Computed values

La2Ir3Sb4 (space group Pnma), (101) surface, ending in La over La and Sb | r2SCAN meta-GGA | WF: 2.67 eV